TASK gives interstitial O near the interface of amorphous HfO2 on monolayer MoS2 (3.7 Å into the amorphous HfO2 from interface 2, bonded to 1 Hf + 1 O at charge +1, bonded to 3 Hf at charge -2) (remark: one site in one model; a metastable level in HSE06; the defect moves or rebonds away from this site; not converged with the cell's size; its depth differs with its charge; the same calculation in HSE06 missed its lab check) a transition level above valence band of monolayer MoS2 (0/-1) of 1.56 eV.